First-principles data

monoclinic PaSr₂Rb₃Te₆ (space group C2/m, #12) | HSE | calculated min. direct gap: 2.37 eV | calculated band gap including spin-orbit coupling: 2.06 eV | calculated smallest direct gap including spin–orbit coupling (SOC): 2.13 eV
monoclinic InCu₃K₂F₁₂ (space group C2/m, #12) | r²SCAN | magnitude of the In quadrupole coupling constant: 281 MHz | highest In NQR frequency: 45.0 MHz
tetragonal Rh₂Mg₃ (space group I4/mmm, #139) | r²SCAN | rhodium 4d density of states at the Fermi energy per eV per rhodium atom: 0.38
Ru2PdAl3 (space group P4/mmm) | r²SCAN | ruthenium 4d density of states at the Fermi energy per eV per ruthenium atom: 0.69 | palladium 4d density of states at the Fermi energy per eV per palladium atom: 0.17 | aluminum 3p density of states at the Fermi energy per eV per aluminum atom: 0.13